crystal, space group, case, method, electron affinity (EA) [eV]
trigonal HgSSeZn (11-20) surface, #156, t_film = 4.0 Å, DFT (PBEsol), 3.80